{"formula": "O vacancy with 2 N in place of 2 O beside it near the interface of amorphous SiO2 on β-Ga2O3(-201)", "case": "1.0 Å into β-Ga₂O₃ from interface 1", "xc": "TASK", "remark": "one site in one model; the defect moves or rebonds away from this site; includes a wider rearrangement of the stack; the same calculation in HSE06 missed its lab check", "E(+1/0) − E_V(β-Ga₂O₃) [eV]": 1.50, "E(0/-2) − E_V(β-Ga₂O₃) [eV]": 4.22}